Simulation summary

Task: estimate the r2SCANh result for In4As2NP [Cm] (at p = 1 GPa).
Answer: calculated smallest direct gap 0.196 eV

Q: What does GW (G0W0@r2SCAN) give for MgBe2Zn2Se5 [R3m] (in the MgBe2Zn2S5 lattice)?
A: The calculated smallest direct gap is 4.189 eV.